DFT results

α-cristobalite SiO2(101) slab with 4.9 single Si–OH groups per square nanometer of surface, reaction O-W(NtBu)2(NMe2)* + H → O-W(NtBu)2* + HNMe2 (ligand's removal by a hydrogen atom; following O-H* + W(NtBu)2(NMe2)2 → O-W(NtBu)2(NMe2)* + HNMe2; the grafted W is bonded to one O of the surface), 1.63 nm² supercell by rev-vdW-DF2//r²SCAN+rVV10 (remark: not checked against measurements; the surface has already gained unpaired spins) -> activation energy Ea measured from the adsorbed state 0.44 eV
monoclinic HfO2, Lu on the Hf site next to In on the Hf site, total magnetization (μB): 1 for q = -1, 0 for q = -2, metastable minimum for q = -1 by HSE06 (remark: one charge is never the lowest (negative U); the pair isn't bound at some charges; the host also self-traps holes; such energies were too low in their lab check) -> vertical excitation energy from the VBM to the defect level, initial charge state -1 1.94 eV